Simulation summary

the C-type Gd2O3(110)/zinc-blende ZnTe(110) interface was studied in r2SCAN+rVV10 with HSE06 band edges (remark: 4f levels left out), where its valence-band offset (Gd2O3 minus ZnTe) equals -1.42 eV and its conduction-band offset (Gd2O3 minus ZnTe) equals 1.94 eV.
Within r2SCAN+rVV10, the VSe2/1L-GaTe contact is found to have an unrelaxed work of separation W_sep of 0.255 J m-2, an out-of-plane spacing between the 2D layer and the electrode of 3.58 Å, a contact work function of 5.23 eV and a VL shift on addition of the two-dimensional layer of -0.308 eV.
hexagonal ScB2(11-20) on 4H SiC(11-20) was studied in r2SCAN+rVV10 (remark: this method failed a lab check: work of separation), where its work of separation equals 3.61 J m-2.
tetragonal MgF2(110) on cubic LaAlO3(110) was studied in r2SCAN+rVV10, where its work of separation equals 1.32 J m-2, its shortest interfacial contact distance equals 1.84 Å and its interfacial dipole equals 0.801 eV.
fcc Cu(111) on a cubic CaF2(111) substrate was studied in r2SCAN+rVV10 with HSE06 band edges (remark: this method failed a lab check: a barrier's change between two metals on one substrate), where its n-SBH equals 3.88 eV and its p-SBH equals 5.61 eV.
Within r2SCAN, the interface between GdSi2 and Si(110) is found to have a specific interface energy γ_i of 0.782 J m-2.
V(110) on Sr2TiO4(001) (K2NiF4 structure) was studied in r2SCAN+rVV10, where its vertical distance across the interface equals 2.25 Å.
PdInSn in Fmmm, #69 was studied in r2SCAN+rVV10, where its W_adh with GaN(10−10) (DFT, r²SCAN+rVV10) equals 1.19 J m-2 and its wetting ratio with the (10−10) surface of GaN calculated using r2SCAN with rVV10 nonlocal correlation equals 0.64.
Pnma Ca2Si(100) on Pnma SrCaSi(100) was studied in r2SCAN+rVV10, where its work of separation equals 1.64 J m-2, its shortest interfacial contact distance equals 3.04 Å and its interfacial dipole equals 0.389 eV.
Within r2SCAN+rVV10 with HSE06 band edges, Imm2 Cu2SnTe3(010) on Fm-3m MgO(100) (remark: this method failed a lab check: a barrier's change between two metals on one substrate) is found to have an n-SBH of 4.68 eV and a p-SBH of 2.01 eV.
Within PBEsol, Co3GaC in Pm-3m, #221 is found to have a calculated density of 8.57 g/cm³, an E_hull (compound itself excluded from the hull) of -39 meV/atom and a density of states at the Fermi energy of 0.40 per eV per atom.
the In2Se3-oct/TeO2 vdW heterojunction was studied in r2SCAN+rVV10, where its interlayer adhesion energy equals 13.5 meV Å⁻², its d_interlayer equals 3.15 Å and its interfacial dipole equals 0.0644 eV.
trigonal Ti3O(0001) on cubic AlSb(111)A, lattice match 2 was studied in r2SCAN+rVV10, where its shortest interfacial contact distance equals 2.67 Å and its interfacial dipole equals 1.10 eV.
Within r2SCAN+rVV10, trigonal Sc2C(0001) on hexagonal SrAg5(0001) is found to have a work of separation of 2.60 J m-2, a shortest interfacial contact distance of 2.93 Å and a contact potential difference Φ(Sc2C) − Φ(SrAg5) of 0.112 eV.
Fm-3m LiBr(110) on Pm-3m CsBr(110), fit 2 was studied in r2SCAN+rVV10 with HSE06 band edges, where its valence-band offset (LiBr minus CsBr) equals -0.623 eV and its conduction-band offset (LiBr minus CsBr) equals -0.0562 eV.
perovskite GdScO3(001) on orthorhombic LaScO3(100) was studied in r2SCAN+rVV10, where its work of separation equals 2.96 J m-2, its shortest interfacial contact distance equals 2.05 Å and its interfacial dipole equals -0.193 eV.
TaOs4Al3 in I4/mmm was studied in r2SCAN, where its formation energy per atom equals -0.55 eV/atom.
Within r2SCAN+rVV10 with HSE06 band edges, the orthorhombic perovskite NaMgF3(101)/tetragonal SrWO4(001) interface, lattice match 2 is found to have a valence-band offset (NaMgF3 minus SrWO4) of -1.29 eV and a conduction-band offset (NaMgF3 minus SrWO4) of 2.37 eV.
Within PBEsol, W4Re in I4/mmm, #139 is found to have a net spin moment of 0.00 μB per atom.
NaCdZnAlS4 in I-4, #82 was studied in DD-r2SCANH with spin-orbit coupling, where its excess of the smallest direct bandgap over the fundamental bandgap at the DD-r2SCANH level equals 0.00 eV.
Within r2SCAN+rVV10 with HSE06 band edges, the rock-salt CdO(100)/trigonal SiO2(10-11) interface, lattice match 2 is found to have a valence-band offset (CdO minus SiO2) of 1.53 eV and a conduction-band offset (CdO minus SiO2) of -5.45 eV.
hexagonal Ti(0001) on hexagonal BN(0001) was studied in r2SCAN+rVV10, where its shortest interfacial contact distance equals 2.21 Å and its interfacial dipole equals 1.67 eV.
Within r2SCAN+rVV10 with HSE06 band edges, the orthorhombic MgTi2O5(110)/hexagonal ZnO(10-10) interface is found to have a valence-band offset (MgTi2O5 minus ZnO) of -0.736 eV and a conduction-band offset (MgTi2O5 minus ZnO) of 1.19 eV.
Within r2SCAN+rVV10 with HSE06 band edges, the antifluorite K2Te(110)/cubic ZnSe(110) interface is found to have a valence-band offset (K2Te minus ZnSe) of -0.532 eV and a conduction-band offset (K2Te minus ZnSe) of -0.0919 eV.